Computed values

The (100) surface of SmAlO3 (space group Pnma) was studied in r²SCAN, where its surface energy equals 1.74 J/m2.
Within r²SCAN, BaGa3Ru (space group Pm-3m, #221) is found to have a density of 6.58 g/cm³, an energy above competing phases of -52 meV/atom, a cohesive energy of 3.90 eV/atom and a states at Fermi level of 0.56 per eV per atom.
Within r2SCAN+U, As4Mn3Ni3O16 (space group R32, #155) is found to have a bulk modulus of 131 GPa.
Within r²SCAN, a (11-20)-oriented surface of delta-Al3Pd2 is found to have a surface energy of 1.51 J/m2.
Within r²SCAN, CeO48Sn16TcZr6 (space group P3, #143) is found to have a calculated band gap of 0.90 eV.
Within r2SCAN+rVV10, Bi2Sr5Te2 (space group Cmce, #64) is found to have a net moment of 0.00 μB/atom.
Ge8LiN10Te4Zr30 (space group P2/m, #10) was studied in r²SCAN, where its density equals 6.75 g/cm³, its energy above competing phases equals 24 meV/atom, its cohesive energy equals 6.19 eV/atom and its states at Fermi level equals 0.38 per eV per atom.
Within r²SCAN, C12KNb24O8 (space group P-3m1, #164) is found to have a mean surface energy of the equilibrium shape of 0.53 J/m², a share of the equilibrium shape on its main form of face of 80 %, a flatness of the equilibrium shape of 8.65, an elongation of the equilibrium shape of 1 and a sphericity of the equilibrium shape of 0.46.